Simulation summary

Q: What does PBEsol give for Y on Ir's site at the 1/2⟨110⟩ edge dislocation in Ir (Fm-3m) (Burgers vector 1/2⟨110⟩, line along ⟨112⟩, glide plane (111), one defect per 9.4 Å of line)?
A: The Y nearest-neighbour distance in bulk is 2.76 Å and the Lowdin charge of Y, bulk is -0.41 e.